Simulation summary

Cd8Tl5Te5F11 (P-4m2)
functional: derived from HSE06 and from an estimate of the branch point (r²SCAN+rVV10)
shifted branch-point energy relative to the valence band maximum: 0.73 eV